DFT results

LiHgSCl (space group R3m)
functional: DFT-HSE06
calculated band gap: 1.5 eV

LaCuO$_3$ (space group R$\bar{3}$c)
functional: DFT-HSE06
calculated band gap: 1.7 eV

Hg$_3$PuSe$_2$Cl$_6$ (space group C2/m)
functional: DFT-HSE06
calculated band gap: 2.1 eV

Ni$_3$Mn$_2$Cr(PO$_4$)$_6$ (space group P1)
functional: DFT-HSE06
calculated band gap: 0.4 eV

FeRh$_2$Pt (space group Pmm2)
functional: DFT-HSE06
calculated band gap: 0.0 eV

SmErCr$_2$O$_8$ (space group F222)
functional: DFT-HSE06
remark: 4f levels left out
calculated band gap: 2.0 eV

C17H15NO4 (space group P1)
functional: DFT-HSE06
calculated band gap: 3.5 eV

TbTmCF2 (space group P3m1)
functional: DFT-HSE06
remark: 4f levels left out
calculated band gap: 1.9 eV